| Compound | Case | Functional | B-F internuclear distance for the bond formed in going from reactants to products [Å] | Bond order (Mayer) of the B–F bond formed on going from reactants to products |
|---|---|---|---|---|
| reactant complex (RC) for the ligand-exchange reaction GaHF2 + BH3 → GaH2F + BH2F in the gas phase | in the singlet electronic state | ωB97X-D3(BJ) | 3.37 | 0.00 |
| gas-phase RhF6 + BCl3 ligand-exchange product complex before dissociation into RhClF5 and BCl2F | multiplicity = 4 | ωB97X-D3(BJ) | 1.33 | 1.25 |